First-principles data

With r2SCAN+U, we obtain for Cr1 Ge1 Li1 O4 (space group Imma) a total magnetic moment per atom of 0.00 Bohr magnetons per atom.
With r2SCAN+rVV10, we obtain for Fe2 Se3 V1 (space group P2<sub>1</sub>/m) a total magnetic moment per atom of 0.00 Bohr magnetons per atom.
Calculations on Be9 Ta2 Ti1 (space group R-3m) with r²SCAN yield a total magnetic moment per atom of 0.00 Bohr magnetons per atom.
Calculations on Co3 La4 (space group R-3m) with r²SCAN yield a total magnetic moment per atom of 0.00 Bohr magnetons per atom.
With r²SCAN, we obtain for ScMg2 (space group Cmcm) a total magnetic moment per atom of 0.07 Bohr magnetons per atom.
With r2SCAN+U, we obtain for NaIn2VF6 (space group R-3m) a total magnetic moment per atom of 0.20 Bohr magnetons per atom.
Calculations on Br6 Np1 Rb2 Tl1 (space group P2<sub>1</sub>/c) with r2SCAN+rVV10 yield a total magnetic moment per atom of 0.40 Bohr magnetons per atom.
With r²SCAN, we obtain for Co1 Fe1 Zn2 (space group P4mm) a total magnetic moment per atom of 0.00 Bohr magnetons per atom.